At the r²SCAN level, tetragonal NaSr<sub>2</sub>Zn<sub>2</sub>N<sub>3</sub> in I4/mmm shows a modulus of rigidity of 31 GPa and an E of 80 GPa.